Calculated properties

amorphous In-Ga-Zn oxide (In:Ga:Zn = 2:1:2), O atom (bonded to 2 In and 2 Zn at 1.97 to 2.18 Å), defect-free, quenched sample 7 by LAK on r2SCAN geometries (remark: such values missed their lab check; a learned potential made the glass) -> nuclear quadrupole coupling constant C_Q of ¹⁷O -1.78 MHz
stack of α-In2Se3 (fourfold side up), α-In2Se3 (fourfold side down) and α-In2Se3 (fourfold side down) (bottom to top) in AcBbA CaAbC BcCaB stacking, sites lettered from the bottom, anions in capitals by r2SCAN+rVV10 (remark: not checked against measurements; rough, as the gap is nearly or fully closed) -> vdW gap d$_{vdW}$ between layers 1 and 2 from the bottom (atomic plane to atomic plane) 3.128 Å, vdW gap d$_{vdW}$ between layers 2 and 3 from the bottom (atomic plane to atomic plane) 3.141 Å
β-silicon nitride, B-Hf pair (BSi–HfSi), in its lowest form at each charge by HSE (remark: not checked against measurements) -> ΔV$_{rel}$ (q = -1, E$_F$ = E$_V$) 4.8 Å^3, relaxation volume in charge state -1 with the Fermi level at the conduction band minimum 2.5 Å^3, dE_f/dε_∥ ((001) biaxial strain, tension positive, charge state -1, E$_F$ = E$_{VBM}$) -75 meV/%, minimum ∂E$_{form}$/∂ε over orientations, uniaxial tension along [100] with lateral relaxation, charge state -1, Fermi level at E$_v$ -105 meV/%, max. dE_f/dε over orientations (uniaxial stress ∥ [100], tensile ε > 0, q = -1, E$_F$ = E$_{VBM}$) 27 meV/%
amorphous In-Zn oxide (In:Zn = 1:5), O atom (bonded to 1 In and 3 Zn at 1.97 to 2.14 Å), defect-free, quenched sample 4 by r2SCAN with semicore states (remark: such values missed their lab check; a learned potential made the glass) -> nuclear quadrupole coupling constant C_Q of ¹⁷O 3.86 MHz
fifth transition state in the aqueous cleavage of the Si-N bond of Si(NH2)2F-NHSiH3 (a cluster model of silicon nitride) by HF2⁻, 6 further explicit waters, etchant at 1 mol/L, associative path; at this point: Si-N breaks by ωB97M-V/SMD//B3LYP-D4 -> Si-N Wiberg bond order (bond to the leaving group) 0.12, IAO-derived charge of the silicon center 1.89 e, leaving-nitrogen IAO charge -1.00 e
monoclinic zirconium oxide, Ga-vacancy pair (GaZr–VO), charge 0, spin 1/2, on the O site with 3 Zr at a mean 2.09 Å, about C1 symmetry, nucleus: O with 3 Zr at 2.06 to 2.17 Å, 4.58 Å from the atom with the most spin by r2SCAN on HSE06 geometries (remark: this charge is never the stable one) -> ¹⁷O nuclear quadrupole coupling e²Qq/h 1.61 MHz, integrated spin magnetization in the atom's Voronoi volume 0.056 electrons
a-In–Ga–Zn–O with cation ratio In:Ga:Zn = 1:2:1, O atom (bonded to 1 In and 2 Ga; 2.81 Å from the defect) at an O vacancy (charge 0; the missing O was bonded to 2 Ga and 1 Zn; nearest metals Zn at 1.6 Å, Ga at 1.7 Å, Ga at 2.3 Å, Ga at 2.8 Å and Zn at 3.7 Å) by HSE06 on r2SCAN geometries (remark: such values missed their lab check; a learned potential made the glass) -> nuclear quadrupole coupling constant C_Q of ¹⁷O 6.52 MHz
As substituting for W in free-standing monolayer 2H-WSe$_2$ by r2SCAN+rVV10 + spin-orbit coupling (remark: such values missed their lab check) -> (-/2-) CTL above the VBM 1.87 eV, (-/2-) CTL below the CBM -0.45 eV, (-1/-2) charge transition level relative to the vacuum level -3.22 eV
Ge at the Σ13 (510)[001] STGB in bcc Mo, one solute atom per 0.76 nm² by GGA-PBEsol (remark: the same calculation in r2SCAN missed its lab check) -> ΔE$_{seg}$ for the most stable segregation site, bulk Mo substitutional reference (negative = attractive) -0.89 eV
gaseous NiClBr, name: bromochloronickel by binary-encounter-Bethe (BEB) theory on G0W0 levels//ωB97X-D3(BJ) (remark: not checked against measurements) -> total electron-impact ionization cross section Q$_{ion}$(100 eV) 9.99 Å², total electron-impact ionization cross section Q$_{ion}$(200 eV) 8.26 Å², total electron-impact ionization cross section Q$_{ion}$(500 eV) 5.14 Å², total electron-impact ionization cross section Q$_{ion}$(1000 eV) 3.22 Å²
the second transition state in the aqueous cleavage of the Si-O bond of SiF3-OZr(OH)3 (a cluster model of a silicate of Zr) by HF, 3 further explicit waters, etchant at 1 mol/L, associative path; at this point: 2 H transfers by B3LYP-D4/C-PCM -> Si–O distance to the leaving group 1.645 Å, imaginary-mode frequency ν$_i$ (magnitude) 472 cm⁻¹
interstitial O near the interface of amorphous Al2O3 on amorphous InGaZnO4, 4.1 Å into the amorphous InGaZnO4 from interface 2, bonded to 1 Ga + 1 O + 1 Zn at charge 0, bonded to 1 Al + 2 In + 1 Zn at charge -2 by HISS (remark: one site in one model; includes a wider rearrangement of the stack; not converged with the cell's size; its depth differs with its charge; the same calculation in HSE06 missed its lab check) -> trap energy E$_T$ − E$_V$ for the 0/-2 transition, with respect to the a-InGaZnO$_4$ valence band 1.88 eV
bixbyite In2O3 [Ia-3], Ag on In's site, on the In site with 6 O neighbours at a mean 2.19 Å, net spin 1 μB at charge +1 and 0 μB at charge 0, in a metastable form at charge +1 by HISS (remark: the host also self-traps holes; such values missed their lab check) -> vertical emission energy for radiative capture of a hole by the defect in charge state 0 0.12 eV, vertical excitation energy from the VBM to the defect level, initial charge state +1 2.08 eV
Ge(100)-(2×1):H with one H per dimer atom, etch step (*Ge)2GeBr2 + HBr(g) → (*Ge)GeBr3 + *GeH (HBr breaking the Ge-Ge back bond; once the site has reacted with 1 HBr), 1.28 nm² cell by r2SCAN+rVV10 (remark: not checked against measurements) -> energy of adsorption before reaction (negative = favourable) -0.22 eV, reaction energy ΔE$_r$ (product relative to isolated reactants) -0.29 eV
the reactant complex of the gas-phase reaction Hf(CH3O)3Cp + Si(OH)3(Si(OH)3) → Hf(Si(OH)3)(CH3O)2Cp + Si(OH)3(OCH3), singlet; second reactant: a molecular model of an oxygen vacancy, which is an Si-Si bond; surface modeled: silica by ωB97M-V//ωB97X-D3(BJ) (remark: not checked against measurements) -> H − H(separated reactants) at 298 K -86.0 kJ mol⁻¹
complex of one oxygen vacancy and 2 hydrogen atoms near the interface of SiO$_2$ on the polar surfaces of GaN, 2.5 Å into the amorphous SiO2 from interface 1, the Ga face, (0001), of GaN against SiO2 by HSE (remark: one site in one model; the defect moves or rebonds away from this site; not checked against measurements) -> energy of reaction for passivation, with the atomic chemical potential fixed by H$_2$ molecules and E$_F$ at the centre of the GaN band gap (negative if energy is released) -1.18 eV
monoclinic hafnium dioxide, Ta-H pair ($\mathrm{Ta_{Hf}}$–$\mathrm{H_{i}}$), charge +1, spin 1/2, about C1 symmetry, nucleus: Hf with 7 O at 2.04 to 2.24 Å, 3.37 Å from the atom with the most spin by DD-PBE0 on HSE06 geometries (remark: this charge is never the stable one) -> integrated spin magnetization in the atom's Voronoi volume 0.011 electrons
InAl$_3$P$_4$ [P$\bar{4}$3m, no. 215], Zr incorporated on the Al sublattice (ZrAl), an ordered alloy by HSE (remark: less sure for a partly filled d or f shell; the host's gap may be too narrow; this method missed its lab check) -> (+/0) CTL above the VBM 1.63 eV, donor ionization energy (+/0) 0.77 eV
the reactant complex of the gas-phase oxidative addition Ru(cod)(CO)2 + H2O → RuH(cod)(OH)(CO)2, singlet; cod: 1,5-cyclooctadiene by PW6B95-D3(BJ)//ωB97X-D3(BJ) (remark: not checked against measurements) -> H − H(separated reactants) at 298 K -20.2 kJ mol⁻¹
Er-doped monoclinic HfO$_2$ (P21/c) with Er on 6.25% of cation sites and charge-compensating vacancies on 1.56% of O sites, clamped to the polar phase's (111) plane at 0% biaxial strain, in its own lowest orientation, one quasi-random Hf30Er2O63 cell by HSE06 on r2SCAN+rVV10 geometries (remark: not checked against measurements; the monoclinic phase is strongly distorted) -> total energy relative to the ferroelectric orthorhombic (Pca2_1) film 8.5 meV per formula unit
SiO$_2$(101) (α-cristobalite, 4.9 single silanols/nm²), band of the antisymmetric Mo-Cl stretch of Cl bonded to Mo (the higher in wavenumber of 2 such; one mode per cell) at the reacting site after the step O-MoCl4* + SiH4 → O-MoHCl3* + SiH3Cl (earlier: MoCl5 binds at O-H and loses Cl as HCl), 1.6 nm² cell by r2SCAN+rVV10 (remark: not checked against measurements; noisy force constants; the product may have lower forms; less sure, as it couples to atoms that were held) -> I$_{IR}$ per cell (E ⊥ surface) 0.6 km/mol
aluminum antimonide [F$\bar{4}$3m, no. 216], Cu_Al at the Sb core of the 30° Shockley partial dislocation, Burgers vector 1/6⟨112⟩, line along ⟨110⟩, glide plane (111), core structure: glide set, with its core atoms paired along the line, one defect per 17.5 Å of line by r²SCAN (remark: not checked against measurements) -> ε(+1/0) − E$_{VBM}$ in the bulk 0.01 eV, ε(0/-1) − E$_{VBM}$ in the bulk 0.18 eV, ε(-1/-2) − E$_{VBM}$ in the bulk 0.51 eV
elementary step SiH$_3$Cl* → SiH$_3$* + Cl* on the Si-precovered (7.6 per nm²) Si-terminated IrSi(011) surface, axes b < a < c, 1.57 nm² cell by RPBE//rev-vdW-DF2 -> transition-state energy referenced to the vapour-phase reactant 0.91 eV
CH2NCCH adsorbed on Al/Cu-terminated η2-CuAl(001) (axes b < c < a) by detailed balance with unit sticking on RPBE//rev-vdW-DF2 (remark: the same calculation in rev-vdW-DF2 missed its lab check on binding energies) -> log10 of the thermal desorption rate constant k$_{des}$ in s⁻¹ at 200 °C -8.0, log10 of the thermal desorption rate constant k$_{des}$ in s⁻¹ at 300 °C -3.3, log10 of the thermal desorption rate constant k$_{des}$ in s⁻¹ at 400 °C -0.1